Formula  Symmetry  Case  Method  Substitutional energy [eV]
TiZr₂CN₂  P3m1, No. 156  Hf on the Zr site (next to 3 C and 3 N), site fraction 1/8  r2SCAN  -0.16